At the RPBE ΔSCF on r²SCAN+rVV10 geometries level, a Si atom (in C6H18N3Si; bonded to 3 N, and to Ru of the surface) of reacted SiH(NMe2)3 (split into C6H18N3Si (on Ru) and H (on Ru)) on clean Ru(0001) (adsorbate coverage of 0.99 per nm²) (remark: its lab check passed, but had no case like this; other products may be lower) shows a Si 2p3/2 BE (vs. E_F, one-point calibration to experiment) of 100.69 eV. At the r2SCAN level, N on O's site in amorphous In-Ga-Zn oxide (In:Ga:Zn = 5:1:6) (at an O site originally bonded to Zn at 1.94 Å, Zn at 1.97 Å, Zn at 2.03 Å, In at 2.10 Å, Fermi level at the conduction band minimum, against ½N2 and ½O2) (remark: a learned potential made the glass; not checked against measurements, and a related check on crystals missed; one site in one model; in a larger cell the conduction band may take its electrons) shows a formation energy at charge -1 of 4.77 eV. At the r²SCAN + T-matrix level, interstitial H in wurtzite InN (space group P63mc) (charge +1) (remark: not checked against measurements; the defect's scattering is probably a little low; a weak resonance can come from the cell's size; rough, as an atom is too loosely held to be harmonic) shows a phonon-scattering resonance frequency f_res of 2.2 THz. At the transition-state theory on optB88-vdW//r²SCAN+rVV10 level, the reaction Ru(EtCp)2 → Ru(EtCp)* + EtCp* (Ru(EtCp)2 = bis(ethylcyclopentadienyl)ruthenium) at a full inhibitor layer of 3-hexyne (bound by hexyne → C6H9* + ½ H2; 3.4 per nm²), less one molecule per cell, on clean Co(0001) (1.47 nm² surface unit cell, gas-phase pressure of 10 Pa) (remark: not checked against measurements; from a constrained structure, not a true saddle; the final products' energy is unknown; with estimated vibrations) shows a common logarithm of the net per-site reaction rate in s⁻¹ at 150 °C, competition from other reactions ignored of -23.5, a common logarithm of the net per-site reaction rate in s⁻¹ at 250 °C, competition from other reactions ignored of -19.3 and a common logarithm of the net per-site reaction rate in s⁻¹ at 350 °C, competition from other reactions ignored of -16.4. According to RPBE, an Cu vacancy in the (210) surface of fcc Cu (without surface reconstruction) (remark: the same calculation in r2SCAN missed its lab check on pure metals' adatoms; this ideal face wouldn't be stable in equilibrium) has a migration energy E_m for motion along [001] of 0.54 eV and an E_m (⊥ [001]) of 0.60 eV. According to RPBE//rev-vdW-DF2, the reaction SiH4* + Cl* → SiH3* + HCl* on Co/Si-terminated CoSi(100) precovered with 8.5 Cl per nm² (surface cell area 1.17 nm²) (remark: not checked against measurements; the surface itself rearranges; the layer rearranges into a higher form than its reference, and a lower one may exist) has a reaction energy at infinite separation of the adsorbed species of -0.02 eV. At the HSE06 level, the N-N pair (N_i–N_i) in monoclinic HfO2 (charge +1, spin 1/2, about C1 symmetry, nucleus: N with 1 N at 1.31 Å, 1 O at 1.44 Å and 3 Hf at 2.31 to 2.64 Å, part of the defect, 1.31 Å from the atom with the most spin) (remark: this charge is never the stable one) shows a ¹⁴N Fermi contact hyperfine constant of 21.3 MHz, a ¹⁴N anisotropic hyperfine constant b (A∥ = a + 2b) of 17.5 MHz, a ¹⁴N quadrupole coupling constant e²qQ/h of 5.67 MHz, a quadrupole asymmetry parameter of 0.45, a Voronoi atomic spin population ρ of 0.285 electrons and a l = 0 projected spin population in the atom's PAW sphere of 0.010 electrons. According to r²SCAN-D4/SMD//B3LYP-D4, the aqueous cleavage of the Si-C bond of Si(CH3)3-CH3 (a cluster model of a low-k organosilicate) by HF2⁻ (3 further explicit waters, etchant at 1 mol/L, an alternative to the lowest path found, direct path with no adduct) (remark: this method missed its lab check) has a largest free energy barrier at 25 °C measured from the reactants or any preceding minimum of 194.3 kJ mol⁻¹. At the r2SCAN level, a Hf substitutional (HfSi) in diamond cubic Si (neutral charge state, relaxed off-site Hf configuration) shows an on-site force constant of Hf along the softest direction of 4.5 eV/Å², a middle eigenvalue of the on-site force-constant matrix of Hf of 17.5 eV/Å² and an on-site force constant of Hf along the stiffest direction of 17.5 eV/Å². At the r²SCAN ΔSCF level, an O atom (neighbours Zn at 1.96 Å (which has 4 O), Zn at 2.09 Å (4 O), In at 2.11 Å (5 O), In at 2.30 Å (5 O)) in low-density non-crystalline InGaZnO4 (mass density 5.53 g/cm³) (defect-free, melt-quenched sample 7) (remark: not checked against measurements; a learned potential made the glass) shows an E_B(O 1s) − ⟨E_B(O 1s, defect-free film)⟩ of 0.31 eV. At the r2SCAN level, β-Ga2O3 (C2/m) with Sn on 2.5% of the Ga sites (9.5×10²⁰ cm⁻³) (periodic array of neutral dopants, site beside 6 O, at the undoped r2SCAN lattice, no spin-orbit coupling) (remark: not checked against measurements) shows an energy shift of the top of the valence band on doping, with the cores of the host atoms lined up of -0.038 eV, a Bloch character retained by the valence band edge of 97 %, a VBM weight on Sn of 0.0 %, a shift of the conduction band minimum on doping, referenced to the host atomic cores of -0.096 eV, a remaining spectral weight at the bottom of the conduction band of 99 % and an atom-projected weight of Sn at the conduction band edge E_C of 3.3 %. At the ωB97X-D3(BJ) level, gaseous CoCp(C2H4)⁻ (doublet, anion of: (cyclopentadienyl)(ethylene)cobalt) shows a ZPE of 3.647 eV. At the HSE06-D3//r²SCAN+rVV10 level, tBuOH adsorbed on amorphous SiO2 with 4.1 OH per nm² (molecular adsorbate, areal density 0.69 nm⁻²) (remark: the same calculation in r2SCAN+rVV10 missed its lab check; one small patch, and a learned potential made the glass; the surface is metastable, as it has a lower form) shows a binding energy to the surface (negative if bound) of -1.17 eV. According to r2SCAN, an O atom (bonded to 3 In and 1 Zn; 2.84 Å from the defect) at interstitial H (charge -1; as H on metal; nearest metals In at 1.8 Å, In at 2.0 Å, In at 3.0 Å, Ga at 3.0 Å and Zn at 3.2 Å) in In-Ga-Zn oxide (amorphous, 2:1:2 metal atomic ratio) (remark: not checked against measurements; a learned potential made the glass; usually not the lowest form at this charge; without the cell's charged background, about 0.2 eV higher per unit of positive charge; with the core hole its sign may differ) has an initial-state ΔBE(O 1s) vs. the O mean in the defect-free film of -0.08 eV and a defect-induced initial-state shift in the O 1s binding energy of the same atom of -0.14 eV. At the transition-state theory on r²SCAN+rVV10 level, the reaction [C6H6N]* + Ru(tmm)(CO)3 → [C6H6N]Ru(tmm)(CO)2* + CO (Ru(tmm)(CO)3 = tricarbonyl(trimethylenemethane)ruthenium) at a full inhibitor layer of aniline (bound by aniline + OH* → C6H6N* + H2O; 3.8 per nm²), less one molecule per cell, on disordered RuO2 layer on Ru(0001), with 3.8 OH per nm² (a model of ruthenium's native oxide) (1.57 nm² surface unit cell, gas-phase pressure of 10 Pa) (remark: not checked against measurements; a spectator ligand has slipped on or left its metal; from a constrained structure, not a true saddle; one patch of a glass that a learned potential made; the true top may be higher; with estimated vibrations) shows a log₁₀ of the Arrhenius prefactor for the surface reaction starting from the adsorbed state, in s⁻¹, at 250 °C of 12.4 and a base-10 logarithm of the unimolecular rate constant from the adsorbed state in s⁻¹ at 250 °C of -14.1. At the harmonic transition-state theory on optB88-vdW//rev-vdW-DF2 level, the dissociation of adsorbed Co(CH3NC(CH3)NCH2) into adsorbed Co and adsorbed CH3NC(CH3)NCH2 on Al/Co-terminated CoAl(110) (remark: the same calculation in rev-vdW-DF2 missed its lab check on barriers; the program warned about an electronic state) shows a base-10 logarithm of the forward reaction rate constant in s⁻¹ at 200 °C of 5.8, a base-10 logarithm of the forward reaction rate constant in s⁻¹ at 300 °C of 7.0, a base-10 logarithm of the forward reaction rate constant in s⁻¹ at 400 °C of 7.9 and a log10 of the backward rate constant in site⁻¹ s⁻¹ at 300 °C and unit coverages of 7.9. At the ωB97M-V//r²SCAN+rVV10 level, the reaction Zr(CH3)2* + F* + CH4(g) → Zr(CH3)3* + HF(g) at a top Zr atom (originally bonded to 6 F) on amorphous ZrF4 (1.39 nm² cell) (remark: not checked against measurements; one site of one small amorphous model) shows an energy of reaction for ligand uptake of 2.98 eV. According to HSE06, the vacancy-H pair (V_O–H_i) in ordered Hf0.5Zr0.5O2 (space group Pc, monoclinic) (atomically ordered alloy, global-minimum geometry for each charge state q) (remark: not checked against measurements) has a relaxation volume in charge state -3 with the Fermi level at the valence band maximum of 4.0 Å³, a relaxation volume of the defect with charge -3, electron chemical potential at the CBM of -1.2 Å³, a gradient of formation energy against tensile biaxial strain, (001) plane, charge -3, p-type limit (E_F at VBM) of 27 meV/% and a dE^f/dε under [100] uniaxial tension, charge state -3, E_F = E_V of 94 meV/%. According to LAK on r²SCAN geometries, an O atom (bonded to 4 In; 3.02 Å from the defect) at an O vacancy holding one H (charge +1; as H on metal; the missing O was bonded to 3 In; nearest metals In at 1.6 Å, In at 2.2 Å, In at 2.4 Å, In at 3.1 Å and In at 3.8 Å) in In2O3 in the amorphous phase (remark: such values missed their lab check; a learned potential made the glass; includes a lasting rearrangement of the glass) has a ¹⁷O quadrupole coupling constant (C_Q) of 1.85 MHz. According to RPBE//PBE0-D3(BJ), the gas-phase reaction Ni(EtCp)2 → NiH(EtCp) + cyclo[C(CHCH3)CHCHCHCH] (remark: not checked against measurements) has a ΔH_rxn at 298 K of 189.6 kJ mol⁻¹. At the RPBE//r²SCAN+rVV10 level, the reaction Hf(HCOO)3* + F* → Hf vacancy + HfF(HCOO)3(g) at a top Hf atom (originally bonded to 6 F) on HfF4(100) (1.52 nm² cell) (remark: not checked against measurements) shows a desorption energy of the etching product of 0.94 eV. At the rev-vdW-DF2 level, TiCpCl adsorbed on Al-terminated γ-TiAl(110) (remark: this method missed its lab check) shows a formation energy relative to Ti(s), CH4(g), HCl(g) and H2(g) of 2.22 eV. According to HSE06 on r²SCAN geometries, an O atom (bonded to 3 In and 1 Zn; 3.34 Å from the defect) at an O vacancy (charge +2; the missing O was bonded to 3 In and 1 Zn; nearest metals In at 2.3 Å, In at 2.7 Å, Zn at 2.7 Å, In at 2.8 Å and In at 3.4 Å) in In-Ga-Zn oxide (amorphous, 5:1:3 metal atomic ratio) (remark: such values missed their lab check; a learned potential made the glass; includes a lasting rearrangement of the glass) has a ¹⁷O quadrupole coupling constant (C_Q) of -2.90 MHz. According to r²SCAN with HSE06 band edges, H on N's site in Si2ON2 (space group Cmc21) (remark: a further charge may be stable) has a max. stable charge state q of 2 e and a lower end of the stable charge-state range of -2 e.